valentinite (antimony trioxide), (001) biaxial strain, ε = +1.5% | PBEsol | directionally averaged hole effective mass (harmonic mean): 0.894 m₀ | strain energy per atom: 1.455 meV per atom | direction-averaged in-plane stress σ_ip (positive for tension): 1.180 GPa
GeSi3 [Imm2] | PBEsol | atomic volume: 20.7 A^3/atom
CsBiRe₂O₈ [#164] | PBEsol | DOS near E_F (about ±0.4 eV): 0.468 states/eV per atom
Al₈Se₅S₃ [#6], (001) biaxial strain, ε = +2.4% | PBE+D3 | calculated band gap: 1.01 eV
A-type Lu2O3 [P-3m1] | PBEsol | elastic stiffness c12: 158.2 GPa | elastic stiffness c13: 110.9 GPa | elastic stiffness c33: 199.6 GPa | elastic stiffness c44: 88.50 GPa
BaSrZr₂O₆ [#123], +2.4% axial strain in the [001] direction | HSE06@PBE | calculated band gap: 5.01 eV
Bi₂Sb₄Se₆Te₃, sheet | PBE0@PBE | electron affinity: 4.41 eV
fluorite-type strontium chloride | PBEsol (remark: without LO-TO splitting) | highest-frequency Γ mode without LO–TO splitting: 180 cm⁻¹